First-principles data

Q: What does SCAN+rVV10 give for a Co$_\text{Pd}$ center in Y$_{3}$Pd$_{2}$Zn (P4/mmm, #123) (1 out of 8) (remark: doubtful: it includes the strain energy of another functional's geometry)?
A: The substitution energy E$_{sub}$ is 1.97 eV.